r²SCAN run on H in an interstitial site at the interface between ScSi(010) and the Si(001) substrate, 2D concentration of 0.42×10¹⁴ atoms per cm² (remark: an idealized interface; this method failed its lab check) finished: interfacial segregation energy (Si bulk reference) = -1.96 eV, interfacial segregation energy relative to bulk ScSi = 0.06 eV
r²SCAN run on NiGa contact on 4H-SiC(0001) finished: specific interfacial energy = 1.81 J/m^2
r2SCAN+rVV10 with HSE06 band edges run on P42/mnm IrO2(110) on Cmce Ba5Sb4(100) (remark: this method failed a lab check: a barrier's change between two metals on one substrate) finished: n-type Schottky barrier = 0.69 eV, p-type Schottky barrier = 0.02 eV
HSE06 with r2SCAN's spin-orbit shift run on MoSeS on ZrSe2 finished: calculated band gap Eg of ZrSe2 = 1.075 eV, calculated band gap Eg of MoSeS = 1.938 eV